Computed values

formula & case & theory & remark & transition level above valence band of 4H-SiC (+2/+1) [eV] & transition level above valence band of 4H-SiC (+1/0) [eV] & transition level above valence band of 4H-SiC (0/-1) [eV] \\
\hline
C interstitial near the interface of SiO2 on the (0001) and (000-1) faces of 4H-SiC, model 3 & 5.4 Å from interface 2 into the 4H-SiC, C-face (000-1) 4H-SiC in contact with SiO2, 1×C + 2×Si bonds for Q = +2, 4×Si bonds for Q = -2 & HISS & one site in one model; the same calculation in HSE06 missed its lab check & 0.91 & 1.70 & 3.14 \\